Calculated properties

crystal	system	functional	remark	ΔE per adsorbed H2O with respect to the clean film (negative when adsorption is favored) [eV]
t-HfO2 (110) slab in vacuum (P42/nmc, 6 cation layers)	indexed with a = 3.6 Å, b = 3.6 Å, c = 5.2 Å, coverage of 3 H2O per 26 Å² on each surface	HSE06 on r²SCAN+rVV10 geometries	the same calculation in r2SCAN+rVV10 missed its lab check; the bare film was held to its symmetry	-1.225